crystal  space group  case  theory  remark  result
NiPtRh$_2$  #123  -  r2SCAN meta-GGA  -  electronic DOS in a window of about ±0.4 eV centered on the Fermi energy 1.141 states/eV per atom; max. atomic spin moment m$_s$ 1.020 μ_B
ordered Zr$_{0.75}$Ti$_{0.25}$Pd$_3$  #164  -  HSE06 hybrid DFT  -  enthalpy of formation -0.94 eV atom⁻¹
BeSrAsH (11$\bar{2}$0)  #156  slab thickness = 9.9 Å  DFT (PBEsol)  -  E$_{surf}$ 0.89 J/m2
ordered Cd$_{0.25}$Hg$_{0.5}$Zn$_{0.25}$Te  #8  -  HSE06 hybrid DFT  -  computed VBM–CBM gap 0.61 eV
SrScSb  P4/nmm  Mg substituting for Sc, 1 in 8  HSE06 hybrid DFT  -  energy of substitution 0.82 eV
Ni$_2$RhNb  #59  -  r2SCAN-L  -  electronic DOS in a window of about ±0.2 eV centered on the Fermi energy 0.497 states/eV per atom
IrScO$_4$ (001)  #14  slab thickness = 3.5 Å  HSE06 hybrid DFT  -  computed minimum direct band gap 1.845 eV
ZrTa3C4  I4/mmm  neutral Zr-on-Ta antisite (site 2 of 2), 40-atom cell, from the pure elements  PET-MAD-S 1.6 (machine-learned potential)  -  E$_{form}$ -0.83 eV
RhMo$_2$Ta$_3$ (010)  #65  slab thickness = 20.1 Å  HSE06 hybrid DFT  -  E$_{vac}$ − E$_F$ 4.89 eV
blue gold (In$_2$Au)  -  Ga at the In position (Ga$_{\mathrm{In}}$), site fraction 1/16  r2SCAN meta-GGA  -  cell length a 6.549 Å; avg. dopant–NN distance (4 neighbors) 2.768 Å; relative change in volume per atom -1.119 %
cubic magnesium peroxide  -  Sb at the Mg position (Sb$_{\mathrm{Mg}}$), site fraction 1/16  r2SCAN meta-GGA  -  cell length a 4.890 Å; avg. dopant–NN distance (6 neighbors) 2.265 Å; relative change in volume per atom 3.489 %
RhBaO$_6$I (11$\bar{2}$0)  #149  slab thickness = 5.2 Å  HSE06 hybrid DFT  -  computed VBM–CBM gap 2.51 eV
Ta2N  P-31m  As substituting for N (site 2 of 2), 1 in 9  rev-vdW-DF2  -  electronic DOS in a window of about ±0.4 eV centered on the Fermi energy 0.407 states/eV per atom
GaCrAg$_2$O$_4$  #12  neutral Ag vacancy (V$_{\mathrm{Ag}}$), 32-atom cell, chemical potentials of the pure elements  r2SCAN meta-GGA  -  E$_{form}$ 1.24 eV
SnPb$_3$Se$_4$ (110)  #123  slab thickness = 9.1 Å  HISS  -  computed VBM–CBM gap 0.99 eV
LaMg$_3$Ca$_2$ (110)  #123  slab thickness = 11.0 Å  MS-PBEl  -  electronic DOS in a window of about ±0.2 eV centered on the Fermi energy 0.990 states/eV per atom
Ga$_4$HgAs$_4$S  #8  neutral As vacancy (V$_{\mathrm{As}}$) (site 4 of 4), 30-atom cell, chemical potentials of the pure elements  HSE06 hybrid DFT  doubtful: it includes the strain energy of another functional's geometry  E$_{form}$ 3.89 eV
BiFeBa$_2$O$_6$  #139  neutral O vacancy (V$_{\mathrm{O}}$), simulation box of 30 atoms  r2SCAN+rVV10  not the ground state  electronic DOS in a window of about ±0.4 eV centered on the Fermi energy 0.098 states/eV per atom; DOS spin polarization near E$_F$ 62.85 %; total spin magnetic moment of the cell 11.03 μ_B; max. atomic spin moment m$_s$ 3.338 μ_B
ordered In$_{0.375}$Ga$_{0.625}$Sb  #156  neutral In vacancy (V$_{\mathrm{In}}$) (site 3 of 3), simulation box of 48 atoms  HISS  -  computed energy gap between occupied and unoccupied states 0.000 eV
Al$_3$NiPt$_2$Zr$_3$  #189  -  MACE-MPA-0 (machine-learned potential)  -  elastic constant C$_{44}$ 79.39 GPa; ν$_{VRH}$ 0.351; longitudinal wave velocity of the polycrystalline aggregate 4.864 km s⁻¹; polycrystalline shear wave velocity 2.332 km s⁻¹; θ$_D$ from elastic constants 301.9 K
TiPtAu  -  (001) film, about 8 Å thick (on the ordered crystal's own axes)  PBEsol+DMFT  -  computed VBM–CBM gap 0.00 eV
W3Mo2S6Se4  Cm  sheet, 1 layer  HISS  -  electron affinity (EA) 3.94 eV
Ta$_2$MnF$_{12}$  #2  -  r2SCAN+rVV10  doubtful  m$_e$* 3.75 m₀
SnYLa$_2$  #123  -  PET-OMat-S (machine-learned potential)  -  modulus of rigidity (Hill average) 23.24 GPa; E$_{Hill}$ 59.10 GPa; elastic constant C$_{11}$ 65.50 GPa; elastic constant C$_{12}$ 23.21 GPa; elastic constant C$_{13}$ 35.91 GPa; elastic constant C$_{33}$ 69.99 GPa
ordered Cs$_{0.5}$RbKLi$_{0.5}$Bi  #166  -  MACE-MPA-0 (machine-learned potential)  -  modulus of rigidity (Hill average) 5.30 GPa; E$_{Hill}$ 13.92 GPa; elastic constant C$_{11}$ 21.63 GPa; elastic constant C$_{12}$ 8.84 GPa; elastic constant C$_{13}$ 5.05 GPa; elastic constant C$_{33}$ 31.32 GPa
Zr$_2$Al$_4$C$_5$  #166  Au at the Zr position (Au$_{\mathrm{Zr}}$), site fraction 1/8  DFT (PBEsol)  -  electronic DOS in a window of about ±0.4 eV centered on the Fermi energy 0.220 states/eV per atom
RhAuGeS$_4$  #74  -  HSE06 hybrid DFT  -  atomic volume 18.4 A^3/atom
SrIr2In9  P6/mmm  neutral In vacancy (10-fold site), 36-atom cell, from the pure elements  N12  doubtful: it includes the strain energy of another functional's geometry  E$_{form}$ 1.22 eV
L10 RhV  -  -  HSE06 hybrid DFT  doubtful: it includes the strain energy of another functional's geometry  enthalpy of formation -0.46 eV atom⁻¹
CdZnS2  Cm  (010) surface, 7.9 Å film  HISS  -  electron affinity (EA) 3.56 eV
ordered PtSe$_{1.5}$S$_{0.5}$  #164  -  rev-vdW-DF2  -  atomic volume 20.1 A^3/atom
ZnPdMgBa  #160  -  r2SCAN meta-GGA  -  cell length a 4.635 Å; c-axis lattice parameter 17.11 Å